Computed values

## monoclinic HfO₂ (space group P2₁/c), interstitial Li (Liᵢ), charge state +1
DFT-PBEsol results
d(Li–Hf) for the 2nd closest Hf atom: 2.57 Å
Li–Hf stretching force constant for the 2nd nearest Hf atom: 4.4 eV/Å²